First-principles data

Compound & Space group & Functional & G-modulus [GPa] & E-modulus [GPa] \\
\hline
InGeS3 & P-31m, no. 162 & r²SCAN+rVV10 & 19 & 49 \\
BaLa2Mn4As4O2 & I4/mmm & r²SCAN & 37 & 93 \\
wolframite TaInO4 & - & r²SCAN & 76 & 202 \\
SnGa3KP4 & P3m1, no. 156 & r²SCAN+rVV10 & 40 & 99 \\
Sr6Ge3N4 & Ccce & GGA-PBEsol & 20 & 53 \\
HgRaKAs & F-43m, no. 216 & r²SCAN+rVV10 & 16 & 40 \\
Ga2NiLa & Cmmm, no. 65 & r²SCAN & 49 & 124 \\
CuPt-ordered In2AsP & R3m & r²SCAN+rVV10 & 31 & 80 \\